DFT results

| formula | symmetry | theory | calculated band gap [eV] |
|---|---|---|---|
| Rb3ClBr2 | P-3m1 | HSE06 | 5.5 |